FeLa2O6Ti (space group P4/mmm) | DFT-PBE | density ρ 6.502 g/cm^3 | nearest-neighbor distance averaged over all atoms 2.100 angstrom | unit cell dimension a 3.909 angstrom | cell length c 7.980 angstrom | average nearest-neighbor distance at the 6-coordinate Ti site 1.949 angstrom
ordered Sn0.5Ge0.5Pb7 (space group P-4m2) | DFT-PBE | density ρ 7.607 g/cm^3 | nearest-neighbor distance averaged over all atoms 2.964 angstrom | unit cell dimension a 9.857 angstrom | cell length c 6.947 angstrom | average nearest-neighbor distance at the 4-coordinate Pb site 3.031 angstrom
Cs2SnF6 (space group P-3m1) | DFT (LDA) | density ρ 5.292 g/cm^3 | nearest-neighbor distance averaged over all atoms 2.196 angstrom | unit cell dimension a 6.144 angstrom | cell length c 4.784 angstrom | average nearest-neighbor distance at the 6-coordinate Sn site 1.977 angstrom
AuInO (space group Cmme) | DFT-PBEsol | density ρ 9.198 g/cm^3 | nearest-neighbor distance averaged over all atoms 2.118 angstrom | unit cell dimension a 6.196 angstrom | b 8.470 angstrom | cell length c 4.510 angstrom | average nearest-neighbor distance at the 2-coordinate Au site 2.012 angstrom